Calculated properties

Compound  Symmetry  System  Functional  Remark  Result
MgO  Fm-3m  B on Mg's site next to B on Mg's site, charge -1, spin 1/2, about C2v symmetry, nucleus: O with 1 B at 1.50 Å and 5 Mg at 2.10 to 2.24 Å, 1.5 Å from the atom with the most spin, mean of 2 alike  HSE06 hybrid DFT  -  principal component of A(¹⁷O) with the smallest absolute value 2.99 MHz; intermediate-magnitude principal value of the ¹⁷O hyperfine tensor 4.01 MHz; principal component of A(¹⁷O) with the largest absolute value -15.0 MHz; A_iso^core(¹⁷O) 3.88 MHz
monoclinic ZrO2  P21/c  C on O's site, threefold O site, charge -2, no free-carrier scattering, averaged over directions  HSE06 (partly with r2SCAN force constants) + T-matrix and Boltzmann transport  the same calculation in r2SCAN missed its lab check on dopants that give free carriers; the defect's scattering is probably a little low; the host's anharmonic force constants fit less well than usual  lattice thermal conductivity (LTC) with 1 × 10^17 defects/cm^3 at T = 300 K 10.6 W/m-K; κ_lat(300 K) at a defect concentration of 1×10¹⁸ cm⁻³ 10.6 W/m-K; phononic thermal conductivity at 300 K with 1 × 10¹⁹ defects per cubic centimetre 10.4 W/m-K; κ_ph (T = 300 K, N_def = 1 × 10²⁰ cm⁻³) 9.16 W/m-K; lattice part of the thermal conductivity at 300 K with 1 × 10²¹ defects per cm³ 5.60 W/m-K
o-hafnium oxide  Pca2_1, no. 29  Sr replacing Hf, total magnetic moment 1 μB for q = -1 and 0 μB for q = -2  r2SCAN + one-dimensional multiphonon theory with HSE06 coupling  one charge is never the lowest (negative U); from an extrapolated curve; near or past the s-wave limit, so it only shows fast capture; such values missed their lab check badly, and real capture can be far faster  hole capture cross section by direct multiphonon emission at 300 K for the defect in charge state -2 1.4e-14 cm²
tetragonal molybdenum disilicide  I4/mmm, no. 139  F interstitial, energetically most favorable site, F supplied by HF precursor, H2 given off  r2SCAN+rVV10 on rescaled r2SCAN geometries  not checked against measurements  solution energy E_sol excluding zero-point energy 5.14 eV; solution energy including r2SCAN zero-point energy 5.10 eV
relaxed-Si0.25Ge0.75(001)/SiO2 heterostructure  -  O atom (bonded to 2 Si at 1.61 to 1.63 Å with an angle of 138°; 3.3 Å from the defect's centre; 1.4 Å into the amorphous SiO2 from the interface) at a Ge dangling bond (backed by two Si and one Ge) (charge 0; spin moment 1 μB; 0.9 Å into the Si0.25Ge0.75 from the interface) in a stack  r2SCAN ΔSCF on HSE06 geometries  atoms' shifts narrowly missed their lab check; one small model of the interface; the alloy is an ordered stand-in; the mean of any spin-split line  XPS binding-energy shift of O 1s from the same atom's defect-free value -0.05 eV
rutile SnO2(110), hydroxylated with 4.7 terminal OH/nm² and 4.7 bridging OH/nm²  -  reaction OH* + NH3 → NH2* + H2O (surface group's replacement), surface supercell of 1.29 nm²  RPBE//r2SCAN+rVV10  not checked against measurements; sensitive to the slab's thickness  binding energy before reaction (negative if bound) -0.20 eV; reaction energy ΔE, separated reactants → adsorbed products (before desorption) 0.25 eV
CH3CH(CH3)OH* → CH3CH(CH2)OH* + H* on Ir(111) at a MeCp precoverage of 1.9 nm⁻²  -  A = 1.61 nm²  optB88-vdW//rev-vdW-DF2  the same calculation in rev-vdW-DF2 missed its lab check on clean surfaces' barriers; any barrier to entering the layer is left out  TS energy vs. gas-phase reactant 0.12 eV
4H-silicon carbide  P6_3mc, no. 186  Mo replacing Si, 4H polytype, charge +1, spin 1/2, on the quasi-cubic site of Si, about Cs symmetry, nucleus: Mo with 4 C at 1.97 to 2.01 Å, part of the defect and with the most spin  PBEsol on HSE06 geometries  not checked against measurements; a mean over unlike nuclei or directions  C_Q(⁹⁵Mo) -4.63 MHz
amorphous In-Ga-Zn-O (In:Ga:Zn = 1:3:2)  -  Ga atom (bonded to 4 O; to 5 O without the defect; 2.31 Å from the defect) at an O vacancy holding one H (charge +1; as H on metal; the missing O was bonded to 2 Ga and 2 Zn; nearest metals Zn at 1.7 Å, Ga at 1.9 Å, Ga at 2.3 Å, Zn at 2.4 Å and Ga at 3.4 Å)  LAK on r2SCAN geometries  such values missed their lab check; a learned potential made the glass  C_Q (e²qQ/h) of ⁷¹Ga 17.7 MHz
amorphous In-Ga-Zn-O (In:Ga:Zn = 1:2:1)  -  Ga atom (bonded to 6 O; to 4 O without the defect; 3.71 Å from the defect) at an O vacancy holding two H (charge 0; as two H on metals; the missing O was bonded to 2 Ga and 1 Zn; nearest metals Ga at 1.7 Å, Zn at 2.6 Å, Ga at 2.6 Å, Ga at 3.1 Å and Ga at 3.1 Å)  r2SCAN meta-GGA  not checked against measurements; a learned potential made the glass; includes a lasting rearrangement of the glass; with the core hole its sign may differ  ΔE_B(Ga 1s, initial state) with respect to the pristine-film Ga average -0.30 eV; initial-state ΔBE(Ga 1s) vs. the same atom without the defect 0.30 eV
association complex formed by In(CH3)Cl2 and Al(CH3)3 in the gas phase before they exchange ligands to yield In(CH3)2Cl and Al(CH3)2Cl  -  spin multiplicity 1  PBE0-D3(BJ)//ωB97X-D3(BJ)  not checked against measurements  relative enthalpy at 298 K (vs. separated reactants) -36.8 kJ mol⁻¹
wurtzite aluminum nitride  P6_3mc, no. 186  Be replacing Al adjacent to Ti replacing Al, charge +1, spin 1/2, about Cs symmetry, nucleus: Al with 4 N at 1.89 to 1.90 Å, 2.84 Å from the atom with the most spin  HSE06 hybrid DFT  the isotropic part lacks core polarization  smallest-magnitude principal value of the ²⁷Al hyperfine tensor 6.34 MHz; principal ²⁷Al hyperfine coupling of second-largest magnitude 6.35 MHz; largest-magnitude principal component of A(²⁷Al) 7.57 MHz
reaction SiI* + H* → HI* + Si* on Si-terminated NiSi2(111) precovered with 15.6 Si per nm²  -  A = 1.15 nm²  rev-vdW-DF2  not checked against measurements; the surface itself rearranges; an adsorbed state may be short-lived  surface reaction energy ΔE, each adsorbate in its own cell 1.27 eV
Si(100)-(2×1), with one OH and one H on each dimer, and every OH on the same side of the row  -  O atom (in CH2O; bonded to C, and to Si of the surface) of reacted HCHO (inserted into a surface Si-Si bond), coverage 0.85 per nm²  r2SCAN ΔSCF on r2SCAN+rVV10 geometries  not checked against measurements; the surface is metastable, as it has a lower form; other products may be lower  ΔBE(O 1s) vs. O bonded to C in HCHO(g) -3.17 eV; initial-state contribution to the oxygen 1s chemical shift from oxygen bonded to carbon in HCHO vapour -0.17 eV; final-state contribution to the O 1s core-level shift relative to O bonded to C in gas-phase HCHO -3.00 eV
beryllium-doped 4H-SiC (P6_3mc) containing 3.0×10²¹ cm⁻³ of substitutional Be_Si (6.25% of that sublattice)  -  charge-neutral periodic doping, hexagonal site bonded to 4 carbon atoms, cell fixed to the undoped r2SCAN lattice, dopant site symmetry 3m, no spin-orbit interaction  TASK on r2SCAN geometries  not checked against measurements; another form is close in energy, and other methods may prefer it; its carriers are neither clearly free nor bound  shift upon doping of the lowest component of the split minority-spin CBM 0.175 eV; spectral weight of the lowest component of the split conduction band minimum in the minority-spin channel 73 %; shift of the second-lowest minority-spin CBM-derived level upon doping 0.560 eV; spectral weight of the second-lowest-energy component of the split conduction band minimum in the minority-spin channel 17 %; shift upon doping of the third-lowest split CB-edge level, spin-minority 0.731 eV; w_3 of the split conduction band minimum (minority spin) 7 %
fluorinated bixbyite In2O3(111) at a bridging F coverage of 3.4 nm⁻²  -  etch step *InF + *O + HF(g) + HF(g) → *InF-F + *O-H + HF(g) (HF splitting its H-F bond over InF and O, with a second HF as the proton's relay), at a site with one In that starts bonded to O at 2.15, O at 2.16, O at 2.20, O at 2.25, O at 2.27 and F at 2.28 Å, 1.78 nm² cell  r2SCAN+rVV10  -  theoretical electronic band gap of the thin slab prior to the step, with surface states included 1.73 eV; theoretical thin-slab E_gap incl. surface states after reaction and desorption of any volatile product 1.76 eV
amorphous Ga2O3  -  Ga atom (with a share of the trapped electrons; neighbours O at 1.94, 1.94, 1.96 and 2.10 Å; nearest metal Ga at 2.40 Å; 1.88 Å from the defect) at an O vacancy holding one H (charge -1; as H on metal; the missing O was bonded to 3 Ga; nearest metals Ga at 1.6 Å, Ga at 1.9 Å, Ga at 2.1 Å, Ga at 3.2 Å and Ga at 3.4 Å)  LAK ΔSCF on r2SCAN geometries  not checked against measurements; a learned potential made the glass; metals trap two of the electrons; without the cell's charged background, about 0.2 eV higher per unit of positive charge  Ga 2p core-level binding energy shift relative to the Ga average in the defect-free film -0.25 eV
amorphous In-Ga-Zn-O (In:Ga:Zn = 3:2:1)  -  O atom (bonded to 2 Ga and 1 Zn at 1.83 to 2.06 Å), pristine structure from quench run 7  LAK on r2SCAN geometries  such values missed their lab check; a learned potential made the glass; the sign means little, as η is near 1  ¹⁷O NMR quadrupolar coupling parameter C_Q -3.11 MHz
bare siloxane-reconstructed α-quartz SiO2(0001)  -  etch step (*O)2SiF2 + HF(g) + H2O(g) → (*O)SiF3 + *OH + H2O(g) (HF breaking the Si-O back bond, with H2O as the proton's relay; once the site has reacted with 2 HF), in-plane cell area of 1.44 nm²  HSE06-D3(BJ)//r2SCAN+rVV10  r2SCAN+rVV10 missed its lab check on barriers; a better way to the gas may need less  ΔE_overall (maximum of later-state minus earlier-state energy, incl. desorption) 0.60 eV
the reaction Hf(NH2)Br2* → Hf(NH2)Br* + Br* on Hf/N-terminated HfN(100)  -  -  RPBE//rev-vdW-DF2  this method puts whole depositions too far uphill  surface reaction energy ΔE, each adsorbate in its own cell -0.23 eV
Si-doped InAlP2 (P-4m2, 1.4×10²¹ cm⁻³, 12.5% of In sites substituted)  -  periodically doped ordered alloy, neutral impurities, r2SCAN cell parameters from before doping, excluding SOC  LAK on r2SCAN geometries  the same calculation in HSE06 missed its lab check  free-carrier optical mass for light polarised along c (rigid-band host, equal electron concentration) 0.409 m₀; conductivity effective mass perpendicular to c (pristine host, rigid-band model, same electron density) 0.542 m₀
Si–C cleavage reaction Si(OH)2F–CH3 + 2 HF in water (cluster model of low-k OSG)  -  3 additional explicit water molecules, 1 M preassociated etchant, associative pathway  r2SCAN-D4/SMD//B3LYP-D4  this method missed its lab check; B3LYP-D4 and ωB97M-V disagree, so the saddle may be misplaced  activation free energy at 25 °C (largest rise from the reactants or any earlier minimum) 125.9 kJ mol⁻¹; common logarithm of the transition-state theory (TST) rate per bond per second with 1 molar pre-associated etchant at 25 °C -9.3
a 5-atom Mg cluster on monolayer MoSe2  -  lowest form found, unreacted with the surface  r2SCAN+rVV10  this method missed its lab check  E_b = [n E_adatom/slab − E_cluster/slab − (n − 1) E_slab]/n 0.46 eV; ΔE per atom relative to bulk metal 0.93 eV; E_b = (E_slab + n E_atom − E_cluster/slab)/n 0.88 eV; energy cost of dividing into two surface-bound clusters with 3 and 2 atoms 0.82 eV
lone aluminum adatom on a hexagonal BN monolayer  -  -  rev-vdW-DF2  the same calculation in r2SCAN+rVV10 missed its lab check on barriers  hopping barrier along the easiest diffusion direction 0.031 eV
CuCl(110)  -  reaction Cu(SCH3)* → Cu vacancy + Cu(SCH3)(g) at a top Cu atom (originally bonded to 3 Cl), 1.60 nm² cell  r2SCAN+rVV10  not checked against measurements; the whole slab distorted, so it may not be the real surface  E_des(etch product) 3.85 eV
the reaction WO2Cl2* → WO2Cl* + Cl* on Si-terminated tetragonal WSi2(112) precovered with 8.0 Cl per nm²  -  1.24 nm² cell  harmonic transition-state theory on rev-vdW-DF2  this method missed its lab check on clean surfaces' barriers; the layer has a lower arrangement that the search missed; the saddle has no imaginary mode on a rigid slab; the surface itself rearranges; the layer rearranges into a higher form than its reference, and a lower one may exist; may include a further rebuilding of the surface; may be too fast, as any rise to the separated fragments isn't counted  log10 of the reactive sticking coefficient at 300 °C, neglecting site blocking by the layer -2.5
alpha-quartz germanium dioxide  -  Al replacing Ge adjacent to P replacing Ge, charge 0, C1 symmetry, local vibrational mode: the highest of 12, mainly a stretch of O-P  HSE06 at r2SCAN's lattice  its lab check passed, but had no case like this  mode frequency (harmonic) 1202 1/cm
anatase titanium dioxide  I4_1/amd, no. 141  Co replacing Ti, net magnetization 3 μB (q = +2), 2 μB (q = +1), metastable geometry for q = +2  HSE06 hybrid DFT  the same atoms are lower as another defect; from an extrapolated curve; such values missed their lab check  reorganization energy in charge state +2, from the optimized geometry of charge state +1 0.97 eV; S_HR in charge state +2, from the geometry of charge state +1 23
a shorted capacitor of polar (Pca21) Hf0.5Zr0.5O2 (111) between Ru(0001) electrodes  -  6 cation planes thick, ordered alloy, hcp Ru strained to fit the film, abrupt single-domain model, polarization counted from cubic fluorite, with Sc in place of all the outermost cations and 1/2 O removed for each outermost cation at its top interface, polarized toward the top interface  r2SCAN+rVV10  the same calculation in HSE06 missed its lab check  Schottky barrier for electrons Φ_Bn (P away from the contact) 1.80 eV; φ_Bn at the interface where P points from the film into the electrode 2.12 eV; Φ_p (P pointing away from the interface) 2.75 eV; Φ_p (P pointing toward the interface) 2.44 eV
atomic H adsorbed on Al-terminated θ-CuAl2(001) precovered with 3.8 (Cp) per nm²  -  A = 1.83 nm²  RPBE//rev-vdW-DF2  the same calculation in rev-vdW-DF2 missed its lab check on clean surfaces; the surface itself rearranges; the search may have missed a lower arrangement of the layer; the clean surface's cell may differ in width  coverage-induced change in adsorption energy from the clean surface (positive if weaker) -0.03 eV
amorphous GaZnO_x (Ga/Zn = 1/1)  -  O atom (bonded to 1 Ga and 2 Zn; 3.09 Å from the defect) at interstitial H (charge -1; as H on metal; nearest metals Zn at 1.6 Å, Zn at 1.8 Å, Ga at 2.8 Å, Zn at 2.9 Å and Zn at 2.9 Å)  r2SCAN meta-GGA  not checked against measurements; a learned potential made the glass; usually not the lowest form at this charge; without the cell's charged background, about 0.2 eV higher per unit of positive charge; with the core hole its sign may differ  ΔE_B(O 1s, initial state) with respect to the pristine-film O average -0.31 eV; initial-state ΔBE(O 1s) vs. the same atom without the defect -0.10 eV
(10-10) surface of fluorinated wurtzite-type ZnO, 11.9 F atoms/nm²  -  ligand transfer F* + HfCl4 → Cl* + HfFCl3, which hands Cl to a top Zn atom (originally bonded to 4 F and 1 O), cell area 1.34 nm²  RPBE//r2SCAN+rVV10  not checked against measurements; the surface is metastable, as it has a lower form  initial-state adsorption energy E_ads (negative values indicate binding) -0.33 eV; reaction energy from the separated reactants to the separated products -0.65 eV; reaction energy before product desorption, relative to the separated reactants 0.26 eV; E_des of the gaseous product -0.91 eV